DFT results

At the r2SCAN+rVV10 with HSE06 band edges level, a substitutional antimony impurity at the cadmium site in ordered Mg₀.₇₅Cd₀.₂₅Te [P4̄3m] (alloy with ordered site occupancies) shows a lower limit of the stable charge states of -1 e.
According to r2SCAN with HSE06 band edges, a substitutional gold impurity at the aluminum site in Y₃Al₅O₁₂ garnet (24d site, 4-fold O coordination, mean distance 1.77 Å) has a lower limit of the stable charge states of -2 e.
According to r2SCAN with HSE06 band edges, Pt on In's site in wurtzite InN [P63mc] (remark: a further charge may be stable; this method missed its lab check) has a lower limit of the stable charge states of 1 e.
According to r2SCAN+rVV10 with HSE06 band edges, a substitutional rhodium impurity at the lead site in galena (PbS) (remark: a charge may not be stable; this method missed its lab check) has a lower limit of the stable charge states of -3 e.